Simulation summary

cubic Fe7 Ir1 (Im-3m)
functional: r²SCAN
largest atomic moment: 2.92 μB
magnetisation: 2.38 T
lead of parallel spins over the best other order: 139 meV per magnetic atom

hexagonal P3 V5 (P63/mcm)
functional: r²SCAN
remark: the magnetic order is undecided
largest atomic moment: 0.74 μB
magnetisation: 0.01 T
size of the spin polarisation at Fermi level: 1 %
lead of parallel spins over the best other order: -2 meV per magnetic atom

orthorhombic Cr1 Se6 Sn2 Tl1 (Cmcm)
functional: r²SCAN+rVV10
largest atomic moment: 2.85 μB
magnetisation: 0.00 T
lead of parallel spins over the best other order: -33 meV per magnetic atom

rhombohedral Cu1 Fe1 La2 O6 (R-3)
functional: r²SCAN+U
largest atomic moment: 3.76 μB
magnetisation: 0.30 T

tetragonal Os1 P1 Th1 (P4/nmm)
functional: r²SCAN
largest atomic moment: 0.29 μB
magnetisation: 0.18 T
size of the spin polarisation at Fermi level: 27 %
lead of parallel spins over the best other order: 14.8 meV per magnetic atom

TaMoTe4 (R3m)
functional: r²SCAN+rVV10
largest atomic moment: 0.36 μB
magnetisation: 0.05 T
size of the spin polarisation at Fermi level: 8 %
lead of parallel spins over the best other order: 0.0 meV per magnetic atom

monoclinic Ac2 Fe1 O6 Pd1 (C2/m)
functional: r²SCAN
largest atomic moment: 3.62 μB
magnetisation: 0.00 T
lead of parallel spins over the best other order: -13 meV per magnetic atom

hexagonal Be2 La1 (P6/mmm)
functional: r²SCAN+rVV10
largest atomic moment: 0.32 μB
magnetisation: 0.26 T
size of the spin polarisation at Fermi level: 21 %

cubic perovskite thallium manganese fluoride
functional: r²SCAN
largest atomic moment: 4.22 μB
magnetisation: 0.00 T
lead of parallel spins over the best other order: -41 meV per magnetic atom
experimental value: ordered moment = 4.9 μB (cubic perovskite, for Mn, 4.2 K, neutron diffraction)

tetragonal K1 Ni2 Po2 (I4/mmm)
functional: r²SCAN
remark: the magnetic order is undecided
largest atomic moment: 0.66 μB
magnetisation: 0.00 T
size of the spin polarisation at Fermi level: 0.0 %
lead of parallel spins over the best other order: -1 meV per magnetic atom

orthorhombic Cs1 Pa2 S6 (Immm)
functional: r²SCAN+rVV10
remark: the magnetic order is undecided
largest atomic moment: 0.51 μB
magnetisation: 0.06 T
size of the spin polarisation at Fermi level: 73 %
lead of parallel spins over the best other order: 0.0 meV per magnetic atom

tetragonal Al4 Co1 Cu2 Fe2 (I4/mmm)
functional: r²SCAN
largest atomic moment: 1.03 μB
magnetisation: 0.00 T
size of the spin polarisation at Fermi level: 0.0 %

rhombohedral Cl2 Ru1 Y2 (R-3m)
functional: r²SCAN+rVV10
remark: the magnetic order is undecided
largest atomic moment: 0.40 μB
magnetisation: 0.05 T
size of the spin polarisation at Fermi level: 48 %
lead of parallel spins over the best other order: 0.0 meV per magnetic atom

orthorhombic Co3 Ga8 Y3 (Immm)
functional: r²SCAN
largest atomic moment: 1.75 μB
magnetisation: 0.00 T
size of the spin polarisation at Fermi level: 0.0 %
lead of parallel spins over the best other order: -27 meV per magnetic atom

triclinic Na4 Ni9 O16 Zn3 (P-1)
functional: r²SCAN
remark: the magnetic order is undecided
largest atomic moment: 1.62 μB
magnetisation: 0.23 T
lead of parallel spins over the best other order: -65 meV per magnetic atom

MnRuAl2 (P4/mmm)
functional: r²SCAN
largest atomic moment: 3.42 μB
magnetisation: 0.00 T
size of the spin polarisation at Fermi level: 0.0 %
lead of parallel spins over the best other order: -110 meV per magnetic atom

ScCo2Be3 (P6/mmm)
functional: r²SCAN
largest atomic moment: 0.99 μB
magnetisation: 0.00 T
size of the spin polarisation at Fermi level: 0.0 %
lead of parallel spins over the best other order: -12 meV per magnetic atom

hexagonal Co1 Lu1 P1 (P-6m2)
functional: PBE
largest atomic moment: 0.11 μB
magnetisation: 0.00 T
size of the spin polarisation at Fermi level: 0.0 %
lead of parallel spins over the best other order: 1 meV per magnetic atom

rhombohedral F3 Li1 (R-3c)
functional: r²SCAN
remark: the magnetic order is undecided
largest atomic moment: 0.65 μB

tetragonal Pt1 Ti2 Zr1 (P42/mmc)
functional: r²SCAN+rVV10
largest atomic moment: 0.34 μB
magnetisation: 0.00 T
size of the spin polarisation at Fermi level: 0.0 %
lead of parallel spins over the best other order: -7 meV per magnetic atom

Co3O4 (Fd-3m)
functional: r²SCAN+U
largest atomic moment: 2.45 μB
magnetisation: 0.00 T
lead of parallel spins over the best other order: -17 meV per magnetic atom
experimental value: ordered moment = 3.25 μB (for Co, 4.2 K, Co2+ site)

hexagonal Fe1 Se2 Zr6 (P-62m)
functional: r²SCAN
largest atomic moment: 1.62 μB
magnetisation: 0.07 T
size of the spin polarisation at Fermi level: 31 %
lead of parallel spins over the best other order: 15 meV per magnetic atom

Lu2ZrS (R-3m)
functional: r²SCAN
largest atomic moment: 0.35 μB
magnetisation: 0.00 T
size of the spin polarisation at Fermi level: 0.0 %
lead of parallel spins over the best other order: -6.2 meV per magnetic atom

hexagonal Ba2 Hg2 In1 Sn1 (P-6m2)
functional: r²SCAN
largest atomic moment: 0.11 μB
magnetisation: 0.04 T
size of the spin polarisation at Fermi level: 65 %
lead of parallel spins over the best other order: 56 meV per magnetic atom

tetragonal B2 Ca1 Ni2 (I4/mmm)
functional: r²SCAN+rVV10
remark: the magnetic order is undecided
largest atomic moment: 0.19 μB
magnetisation: 0.08 T
size of the spin polarisation at Fermi level: 16 %
lead of parallel spins over the best other order: 0.0 meV per magnetic atom

Mn3Pd3Si2As (P-62m)
functional: r²SCAN
largest atomic moment: 3.74 μB
magnetisation: 0.89 T
size of the spin polarisation at Fermi level: 46 %
lead of parallel spins over the best other order: 72 meV per magnetic atom

trigonal As2 Mn2 Sn1 (P-3m1)
functional: r²SCAN+rVV10
largest atomic moment: 4.00 μB
magnetisation: 0.00 T
lead of parallel spins over the best other order: -283 meV per magnetic atom

orthorhombic K2 Mn1 P2 (Ibam)
functional: r²SCAN
remark: the magnetic order is undecided
largest atomic moment: 3.07 μB
magnetisation: 0.25 T
size of the spin polarisation at Fermi level: 100 %
lead of parallel spins over the best other order: 3 meV per magnetic atom

rhombohedral Fe1 La2 Li1 O6 (R-3)
functional: r²SCAN
largest atomic moment: 2.37 μB
magnetisation: 0.00 T
lead of parallel spins over the best other order: -12 meV per magnetic atom

cubic Nb1 Zn4 Zr1 (F-43m)
functional: PBEsol
largest atomic moment: 0.26 μB
magnetisation: 0.07 T
size of the spin polarisation at Fermi level: 55 %
lead of parallel spins over the best other order: 8 meV per magnetic atom

trigonal Ga2 Nb1 Ti3 (P-3m1)
functional: r²SCAN
largest atomic moment: 0.32 μB
magnetisation: 0.05 T
size of the spin polarisation at Fermi level: 31 %
lead of parallel spins over the best other order: 3 meV per magnetic atom

antiperovskite manganese copper nitride (Pm-3m)
functional: r²SCAN
remark: the magnetic order is undecided
largest atomic moment: 3.18 μB
magnetisation: 2.04 T
size of the spin polarisation at Fermi level: 6 %
lead of parallel spins over the best other order: 2 meV per magnetic atom
experimental value: Mn3CuN (tetragonal, P4/mmm): ordered moment = 1.12 μB (for Mn, Mn III site, approximate)